DFT results

Compound & Symmetry & Theory & Volume [Å³ per atom] \\
\hline
Sc5HfN5 & C2/m & r2SCAN meta-GGA & 12.5 \\